uncovered, distorted (100) face of TaN in its cubic phase, Si atom (bonded to 4 F, and to N and Ta of the surface) of intact adsorbed SiF4, coverage 0.65 per nm²; r2SCAN+rVV10 (remark: the thin slab distorts; the surface is metastable, as it has a lower form; partly dissociated, with a bond stretched by over 18%); shortest Si-F bond distance 1.60 Å; Si-F bond length (max) 1.85 Å; Si–N(surf) bond length 2.20 Å; Si–Ta(surf) bond length 2.69 Å; Δz above the uppermost heavy atom of the adsorbate-free surface 1.5 Å
α-cristobalite SiO2(101) with a single-silanol density of 4.9 nm⁻², band of the O-H stretch of OH bonded to Si (one mode per cell) at the reacting site before the step O-SiMe3* + SiH(NMe2)3 → O-SiH(NMe2)2* + SiMe3(NMe2) (earlier: SiMe3(NMe2) binds at O-H and loses NMe2 as HNMe2), 1.6 nm² cell; rev-vdW-DF2; avg. bond length (stretching bonds) 0.974 Å
a-In–Ga–Zn–O with cation ratio In:Ga:Zn = 2:1:3, O atom (bonded to 2 In and 2 Zn; 2.62 Å from the defect) at interstitial H (charge +1; as a hydroxyl; nearest metals In at 2.6 Å, Ga at 2.6 Å, In at 2.7 Å, In at 3.1 Å and In at 3.2 Å); r2SCAN (remark: such values missed their lab check; a learned potential made the glass; includes a lasting rearrangement of the glass); ¹⁷O quadrupolar coupling constant C_Q 2.87 MHz; quadrupole asymmetry parameter η 0.31
dissociation step H2(a) → 2 H(a) over Rh(211) with a Cp ligand density of 2.2 nm⁻², 1.78 nm² cell; rev-vdW-DF2 (remark: this method missed its lab check on clean surfaces' barriers; the layer rearranges into a higher form than its reference, and a lower one may exist; the clean surface's cell may differ in width); change in transition-state energy from the clean surface, with both energies relative to the gas 0.58 eV
rutile SnO2 in P4_2/mnm, no. 136, Nb–Al complex (Nb_Sn–Al_Sn), charge +1, spin 1/2, about Cs symmetry, nucleus: Sn with 6 O at 2.07 to 2.08 Å, 4.61 Å from the atom with the most spin; HSE06 (remark: the isotropic part lacks core polarization); ¹¹⁹Sn isotropic hyperfine parameter 16.0 MHz; axial component b of the tin-119 hyperfine tensor (A∥ = A_iso + 2b) 0.40 MHz
amorphous In-Zn oxide (In:Zn = 1:2), Zn atom (bonded to 4 O; 3.14 Å from the defect) at an O vacancy holding one H (charge +1; as H on metal; the missing O was bonded to 4 Zn; nearest metals Zn at 1.9 Å, Zn at 1.9 Å, Zn at 2.4 Å, Zn at 3.1 Å and Zn at 3.2 Å); HSE06 on r2SCAN geometries (remark: such values missed their lab check; a learned potential made the glass); electric quadrupole interaction constant C_Q(⁶⁷Zn) 20.2 MHz
clean Nb(110) slab, etch step CH3F(g) → CH3 (on 3 Nb) + F (on 3 Nb) (CH3F breaking its C-F bond), 1.23 nm² cell; r2SCAN+rVV10 (remark: not checked against measurements); activation energy from the adsorbed state 0.39 eV; apparent activation barrier relative to the separated reactants -0.04 eV; transition-state energy relative to the final state, E_TS − E_FS 3.82 eV; highest overall barrier between any state and a later state on the energy profile 0.39 eV
a-In–Ga–Zn–O with cation ratio In:Ga:Zn = 2:3:1, H atom (of a hydroxyl; nearest O at 0.983 and 1.84 Å; its O has In at 2.29 Å (which has 6 O), In at 2.38 Å (5 O), In at 2.41 Å (6 O)) at interstitial H (charge -1; as a hydroxyl; nearest metals Ga at 2.3 Å, In at 2.8 Å, In at 2.8 Å, In at 2.9 Å and Ga at 2.9 Å); LAK on r2SCAN geometries (remark: such values missed their lab check, which had only other elements; a learned potential made the glass; metals trap two of the electrons, and in HSE06 such forms are almost never as stable as charge +1; includes a lasting rearrangement of the glass); ²H quadrupolar coupling constant (C_Q) 0.234 MHz; quadrupole asymmetry parameter η 0.04
the reaction H2O2* → 2 OH* on Ir(111) precovered with 7.8 Cl per nm², 1.03 nm² cell; harmonic transition-state theory on rev-vdW-DF2 (remark: this method missed its lab check on clean surfaces' barriers; the layer rearranges into a higher form than its reference, and a lower one may exist; the saddle has no imaginary mode on a rigid slab; the search may have missed a lower arrangement of the layer; the saddle is mainly another motion than the bond's breaking); log10 k_fwd (s⁻¹) at 200 °C 10.8; log10 k_fwd (s⁻¹) at 300 °C 11.1; log10 k_fwd (s⁻¹) at 400 °C 11.4; log10(k_rev/s⁻¹) at 300 °C, per site at unit coverages -5.5
rhombohedral LaAlO3 in R-3c, Hf on Al's site next to Sr on La's site, in its lowest form at each charge; DD-r2SCAN (remark: rough, as the host's stress is far from linear; the supercell may bias an open shell's anisotropy; not checked against measurements); rate of change of the formation energy with equibiaxial tensile strain in (001), charge +1, Fermi level at the top of the valence band -341 meV/%; dE_f/dε for uniaxial stress ∥ [100] (ε > 0 in tension, q = +1, E_F = E_VBM, min. over orientations) -140 meV/%; max. dE_f/dε over orientations (uniaxial stress ∥ [100], tensile ε > 0, q = +1, E_F = E_VBM) -48 meV/%
Au in Fm-3m, no. 225, suspended (110)-oriented film, 1.17 nm in thickness,, 8 atomic layers, 300 K, current along [1-10]; PBEsol + non-self-consistent spin-orbit coupling on rescaled r2SCAN geometries (remark: not checked against measurements); fraction of bulk conductivity at the same constant scattering time 0.994
Ru in P6_3/mmc, no. 194, randomly distributed substitutional Sn on Ru sites, 12.0 per 100 lattice sites; PBEsol; RMS atomic displacement from lattice sites 0.10 Å; ε_max, largest principal strain against the volume-matched perfect crystal, in any cell, ±2 pp 0.9 %
adsorbed H atom on the Ti(0001) surface, 1.9 H atoms/nm², most stable site; rev-vdW-DF2 (remark: this method missed its lab check on pure metals; magnetic, but relaxed without spin); adsorption energy per H atom with respect to H2 gas (negative when exothermic) -1.08 eV
reaction Al(dmap)Cl2* → AlCl2* + dmap* on Al/Cu-terminated η2-CuAl(001) (axes b < c < a), dmap: 1-dimethylamino-2-propoxide; RPBE//rev-vdW-DF2 (remark: this method puts whole depositions too far uphill); reaction energy for separately adsorbed reactants and products 0.35 eV
added La atom in a-W2C, relaxed from the largest voids, mean over sites; r2SCAN (remark: a learned potential made the glass); atoms-in-molecules (AIM) charge on La in its relaxed site 1.31 e; Bader volume of La at its equilibrium site 17.9 Å3; La magnetic moment at the energy minimum 0 μB; minimum interatomic distance to La at its resting site 2.46 Å
dissociation step Mo(NH3)(CO)4(ad) → Mo(CO)4(ad) + NH3(ad) on β-Mo2N(001) with mixed Mo/N termination; harmonic transition-state theory on r2SCAN+rVV10//rev-vdW-DF2 (remark: the same calculation in rev-vdW-DF2 missed its lab check on barriers; a bond is so stretched that an adsorbate may be little more than its pieces; a ligand is bound by another atom than usual; the program warned about an electronic state; only an estimate, as no saddle converged); log10(k_rev/s⁻¹) at 300 °C, per site at unit coverages 8.8
ZB GaAs, O–B complex (O_As–B_Ga), charge +1, Cs symmetry, local vibrational mode: the 3rd highest of 4; r2SCAN (remark: the structure may be metastable in r2SCAN); fraction of the mode's kinetic energy localized on the defect's O atom 0.51; fraction of the mode's kinetic energy localized on the defect's B atom 0.42; squared amplitude of the normalized mass-weighted eigenvector on a Ga atom 1.98 Å from the defect O 0.03; vibration angle of the defect's O atom from a ⟨111⟩ direction 10 degrees
sublimation Al2(C9H14N2)2(Me)2(s) → Al2(C9H14N2)2(Me)2(g) (C9H14N2 has SMILES CC(C)(C)[N-]Cc1ccc[n-]1), molecular crystal, space group P21/c, 4 formula units per primitive cell; rev-vdW-DF2 (remark: this method missed its lab check on differences between like compounds; this functional's sublimation energies depend on the pseudopotentials); electronic sublimation energy (no vibrational corrections) 143.0 kJ/mol; Δ_subH at 298 K (approximated by static Δ_subE − 2RT) 138.0 kJ/mol; cohesive energy of the crystal relative to unrelaxed molecules 153.8 kJ/mol; negative of the monomer deformation energy in the crystal (−E_def) -10.9 kJ/mol
Al in Fm-3m, randomly placed In atoms on Al sites, 25.0 per 100 lattice sites; LDA on PBEsol geometries (remark: a cell changed shape, which a film might not allow); g(E_F), electronic density of states per atom at the Fermi level 0.45 states/(eV atom)
AlRu in Pm-3m, no. 221, pair of carbon and hydrogen interstitials, CsCl type structure, 108-site supercell; PBEsol on rescaled r2SCAN geometries (remark: not checked against measurements); maximum binding energy among the configurations examined (attraction positive) 0.011 eV
process Hf(NH2)F4(a) → Hf(HF)(NH)F3(a) at the Hf/N-terminated HfN(100) surface; rev-vdW-DF2 (remark: this method missed its lab check); E_TS − E_IS, with the adsorbed reactant as initial state 2.46 eV
reactant-side complex (gas-phase protolysis, RuCl4 + N2H4 → Ru(NH2NH)Cl3 + HCl), singlet; ωB97X-D3(BJ); distance between the Ru and Cl atoms whose bond is broken in the reaction 2.20 Å; ruthenium-chlorine bond order from Mayer analysis for the bond that the reaction breaks 1.02; distance between the H and N atoms whose bond is broken in the reaction 1.02 Å; hydrogen-nitrogen bond order from Mayer analysis for the bond that the reaction breaks 0.98; Ru–N distance (bond formed in the reaction) 2.15 Å; Ru-N Mayer bond order (bond formed by the reaction) 0.56
m-HfO2, Ta–Sn complex (Ta_Hf–Sn_Hf), charge 0, spin 1/2, about C1 symmetry, nucleus: O with 3 Hf at 2.14 to 2.21 Å and 1 Sn at 2.21 Å, 2.21 Å from the atom with the most spin; HSE06 (remark: this charge is never the stable one); ¹⁷O HFC principal value A_ii (lowest in magnitude) -73.6 MHz; principal component of A(¹⁷O) with the second-largest magnitude -73.9 MHz; largest-magnitude principal value of the ¹⁷O hyperfine tensor -106 MHz; core-polarization contribution to the ¹⁷O isotropic hyperfine coupling constant 7.62 MHz
polar orthorhombic (Pca21) ZrO2 with Ga on 3.12% of the cation sites and V on 3.12% of the cation sites, stress-free, one quasi-random Zr30GaVO64 cell; r2SCAN+rVV10; density 5.949 g/cm3; effective IR-active phonon frequency 286 cm^-1